Calculated properties

crystal  system  theory  remark  minimum C-Ga distance between adsorbate C and surface Ga [Å]  minimum Al-N distance between adsorbate Al and surface N [Å]  largest change in Al-C bond length on adsorption [Å]  largest change in C-H bond length on adsorption [Å]
AlEt3 adsorbed on bare GaN(10-10)  coverage 1.01 per nm², intact  r2SCAN+rVV10  at best metastable, as a reacted form is lower in r2SCAN+rVV10  2.18  1.90  0.266  0.025